Simulation summary

r2SCAN+rVV10 predicts that the etch step (*Si)2SiCl2 + Cl2(g) → (*Si)SiCl3 + *SiCl (Cl2 breaking the Si-Si back bond; once the site has reacted with 1 Cl2) on Si0.5Ge0.5(100)-(2×1), with one Cl on each dimer atom (at the Si that starts bonded to Cl at 2.04, Cl at 2.06, Si at 2.33 and Si at 2.33 Å, whose 2.33 Å bond breaks, 1.22 nm² cell) (remark: includes the strain of a crowded layer; one random arrangement of the alloy) has a transition-state Si-Cl distance, shorter of the two bonds made of 2.80 Å, a transition-state Si-Cl distance, longer of the two bonds made of 4.03 Å, a TS bond distance of the Cl–Cl bond cleaved in the reaction of 2.15 Å and a TS bond distance of the Si–Si bond cleaved in the reaction of 2.56 Å. r2SCAN+rVV10 predicts that the etch step (*O)2SiCl2 + HCl(g) → (*O)SiCl3 + *OH (HCl breaking the Si-O back bond; once the site has reacted with 1 HCl) on (101) surface of α-cristobalite SiO2 with a single-silanol density of 4.9 nm⁻² (1.63 nm² surface cell) has a Si-Cl distance at the transition state (a bond that the reaction forms) of 2.48 Å, a O-H distance at the transition state (a bond that the reaction forms) of 1.07 Å, a scissile Cl–H bond length in the transition structure of 1.71 Å and a scissile Si–O bond length in the transition structure of 1.78 Å. r2SCAN+rVV10 gives the etch step (*C)3Si• + CH3Cl(g) → (*C)3SiCl + CH3(g) (the dangling bond taking Cl from CH3Cl) on 4H-SiC(0001), with one H on each top Si atom (0.98 nm² cell) (remark: on the hexagonally stacked one of this polytype's two terraces) a Si-Cl distance at the transition state (a bond that the reaction forms) of 2.63 Å and a scissile Cl–C bond length in the transition structure of 1.91 Å.